Computed values

According to SevenNet-l3i5 (machine-learned potential), a Fe-on-Ni substitution (next to 3 Au, 1 Cu, 6 Ni and 4 Sn) in rhombohedral Ni₄AuCuSn₂ (#166) (sublattice concentration 1/16) has a substitution energy of 0.77 eV.
According to MACE-MPA-0 (machine-learned potential), substitutional Al in Si (elemental silicon) (sublattice concentration 1/32) has a substitution energy of 0.50 eV.
According to PET-OMat-S (machine-learned potential), a Ru-on-Ti substitution in a sheet of ordered TiCl₁.₅Br₁.₅ (sublattice concentration 1/8) has a substitution energy of 3.65 eV.
At the LDA level, Cl substituting for S (next to 2 Nb and 1 Ti) in TiNbS4 (Cmmm) (1 in 16) (remark: doubtful: it includes the strain energy of another functional's geometry) shows a substitution energy of -0.88 eV.
At the PBE level, a Mg-on-Na substitution in monoclinic NaCaHSiO₄ (#4) (sublattice concentration 1/4) (remark: doubtful: it includes the strain energy of another functional's geometry) shows a substitution energy of 2.10 eV.
According to PBEsol, an Au-on-Cd substitution in monoclinic MgCdZnO₃ (#11) (sublattice concentration 1/4) has a substitution energy of 3.12 eV.
At the LDA level, C substituting for B in AlB2-type VB2 (P6/mmm) (1 in 16) (remark: doubtful: it includes the strain energy of another functional's geometry) shows a substitution energy of 2.05 eV.
At the r²SCAN level, a Fe-on-Al substitution in hexagonal AlB₂ (aluminium diboride) (#191) (sublattice concentration 1/8) shows a substitution energy of 0.24 eV.
At the PET-OMat-S (machine-learned potential) level, a Pb-on-In substitution in cubic AuAgIn (#216) (sublattice concentration 1/8) shows a substitution energy of 0.34 eV.
At the optB88-vdW level, a Hf-on-Ti substitution in tetragonal Ti₂Cu (#139) (sublattice concentration 1/18) (remark: doubtful: it includes the strain energy of another functional's geometry) shows a substitution energy of 0.07 eV.
According to r2SCAN+D3(BJ), I substituting for Te in BiSbSe2Te (R3m) (1 in 7) has a substitution energy of 0.04 eV.
At the r²SCAN level, a Fe-on-Si substitution in monoclinic Al₂GeSiO₇ (#8) (sublattice concentration 1/4) (remark: doubtful) shows a substitution energy of 6.50 eV.